First-principles data

| crystal | space group | system | theory | remark | energy difference ΔE with respect to the P3m1 arrangement having 8% dissimilar-atom pairs [meV/atom] |
|---|---|---|---|---|---|
| trigonal ordered NbS₀.₅Se₀.₅Te | P3m1 | ordered P3m1 structure with 27% unlike-atom pairs | r2SCAN | doubtful: it includes the strain energy of another functional's geometry | 11.81 |